Task: estimate the DFT (LDA) result for the point defect V_{Se}⁰ (3-fold site) in Sn₂Se₃ (R3̄m, #166) (35-atom cell, Sn-rich growth conditions) (remark: doubtful: it includes the strain energy of another functional's geometry).
Answer: defect formation energy 0.45 eV

Task: estimate the DFT-HSE06 result for the point defect As_{Sn}⁰ in SnSi₂As₄ (P4̄2m, #111) (28-atom host supercell, chemical potentials taken from the elemental phases) (remark: doubtful: it includes the strain energy of another functional's geometry).
Answer: defect formation energy 0.80 eV

Task: estimate the PET-OMAD-S (machine-learned potential) result for the point defect V_{La}⁰ (next to 2 As and 4 Se) in La₂AsSe (P4/mmm, #123) (32-atom host supercell, chemical potentials taken from the elemental phases).
Answer: defect formation energy 2.59 eV

Task: estimate the PET-MAD-S 1.6 (machine-learned potential) result for a neutral Al interstitial in SrAl2As2 (R-3m) (35-atom cell, from the pure elements).
Answer: defect formation energy 1.67 eV

Q: What does r2SCAN+SOC give for a neutral Ir vacancy (10-fold site) in Y4Ir4Ga (C2/m) (27-atom cell, from the pure elements) (remark: doubtful: it includes the strain energy of another functional's geometry)?
A: The defect formation energy is 1.61 eV.

Task: estimate the DFT-r2SCAN result for the point defect Gd_{Cu}⁰ in Gd₂CuO₄ (Cmce, #64) (28-atom host supercell, chemical potentials taken from the elemental phases).
Answer: defect formation energy -4.49 eV

Q: What does DFT-PBEsol give for the point defect V_{N}⁰ (site 2 of 3) in Ti₃CrCN₃ (R3m, #160) (32-atom host supercell, chemical potentials taken from the elemental phases)?
A: The defect formation energy is 1.85 eV.

Q: What does DFT-PBEsol give for the point defect V_{S}⁰ in Cd₂OS (P3m1, #156) (36-atom host supercell, chemical potentials taken from the elemental phases)?
A: The defect formation energy is 1.32 eV.

Task: estimate the DFT-r2SCAN result for a neutral Al-on-Hf antisite (14-fold site) in Hf3Ru4Al (R-3m) (32-atom cell, from the pure elements).
Answer: defect formation energy 0.64 eV

Task: estimate the DFT-HSE06 result for the point defect V_{Se}⁰ (site 2 of 2) in ordered ZnS₀.₅Se₀.₅ (Pmc2₁, #26) (32-atom host supercell, chemical potentials taken from the elemental phases) (remark: doubtful: it includes the strain energy of another functional's geometry).
Answer: defect formation energy 3.41 eV

Task: estimate the r2SCAN+D3(BJ)-ATM result for a neutral Ga vacancy (site 2 of 8) in Ga8TeSe6S (P3m1) (48-atom cell, from the pure elements) (remark: doubtful: it includes the strain energy of another functional's geometry).
Answer: defect formation energy 2.53 eV

Task: estimate the DFT-PBEsol result for a neutral Zr vacancy in ZrIn2Ga (I4/mmm) (36-atom cell, from the pure elements).
Answer: defect formation energy 2.74 eV